Computed values

Task: estimate the BLYP result for AgBaF$_6$ in R$\bar{3}$m.
Answer: frequency of the lowest Γ-point optical mode (negative values denote imaginary frequencies) 30.87 cm^-1

Q: What does DFT (PBEsol) give for Ni$_2$PtRu in P4/mmm?
A: The frequency of the lowest Γ-point optical mode (negative values denote imaginary frequencies) is 102.1 cm^-1.

Task: estimate the DFT (r2SCAN) result for a neutral Te interstitial in Hf6NiTe2 in P31m (27-atom cell).
Answer: largest atomic shift in the host crystal 2.501 Å

Task: estimate the hybrid DFT (HSE06) result for the point defect Mo$_\text{Ga}$ (site 2 of 2) in Ga$_4$CaO$_7$ in C2/c (site fraction 1/16).
Answer: unit-cell parameter a 13.18 Å, b-axis lattice constant 9.125 Å, lattice parameter c 5.684 Å, mean distance between the dopant and its 4 nearest neighbours 1.961 Å and relative change in volume per atom 1.105 %